DFT results

gas-phase protolysis MnCp2 + CH3SH → Mn(CH3S)Cp + CpH
functional: ωB97X-D3(BJ)
H-S distance (reacting bond in the second reactant): 1.34 Å
H-S Mayer bond order (reacting bond in the second reactant): 0.98